At the HISS level, a Ge-O• centre near the interface of GeO$_{2}$ on Ge(001), model 2 (in the amorphous GeO$_{2}$, 4.3 Å away from interface 2) (remark: one site in one model; one charge is only metastable; the same calculation in HSE06 missed its lab check) shows a Fermi energy relative to the Ge VBM at which charge states 0 and -1 are equally stable of -0.76 eV.